Simulation summary

gallium nitride, gallium-on-nitrogen antisite defect, charge -1, spin 1/2, about Cs symmetry, nucleus: Ga with 4 Ga at 2.20 to 2.26 Å, part of the defect and with the most spin; PBEsol on HSE06 geometries; C_Q(⁶⁹Ga): 70.8 MHz; site spin magnetisation (Voronoi-cell integration): 0.310 electrons
beta-Ga2O3 (space group C2/m), interstitial O next to interstitial O, charge +1, spin 1/2, about C1 symmetry, nucleus: Ga with 6 O at 1.91 to 2.04 Å, 2.02 Å from the atom with the most spin; DD-PBE0 on HSE06 geometries (remark: this charge is never the stable one); C_Q(⁶⁹Ga): 13.6 MHz; site spin magnetisation (Voronoi-cell integration): -0.001 electrons
IGZO (space group P2/m, No. 10), rhodium incorporated on the gallium sublattice, Ga and Zn ordered in rows, charge +1, spin 1/2, about Cs symmetry, nucleus: Ga with 5 O at 1.85 to 2.19 Å, 3.4 Å from the atom with the most spin, mean of 2 alike; DD-PBE0 on HSE06 geometries; C_Q(⁶⁹Ga): -13.3 MHz; site spin magnetisation (Voronoi-cell integration): 0.010 electrons